Computed values

| crystal | space group | system | method | remark | highest optical phonon frequency at Γ [cm^-1] |
|---|---|---|---|---|---|
| ZrCo3B | Pm-3m | - | HSE | without LO-TO splitting | 673 |
| NbRuCu4 | F-43m | - | SevenNet-0 (machine-learned potential) | without LO-TO splitting | 343 |
| tetragonal CdZn8 intermetallic | I4/mmm | - | r²SCAN | without LO-TO splitting | 166 |
| cubic zirconium titanium nitride (Zr3TiN) | Pm-3m | - | HSEsol+SOC | without LO-TO splitting | 543 |
| RbCd3ZnPAs2 | Pmm2 | - | optB88-vdW | without LO-TO splitting | 249 |
| trigonal lanthanum gallium silicide (LaGa2Si2) | P-3m1 | - | GGA-PBEsol | without LO-TO splitting | 315 |
| tetragonal cobalt platinum palladium silicide (Co2PtPdSi2) | P4mm | uniaxially strained by +2.25% along [110] | GGA-PBEsol | without LO-TO splitting | 433 |
| trigonal La3O2S | P-3m1 | - | GGA-PBEsol | without LO-TO splitting | 314 |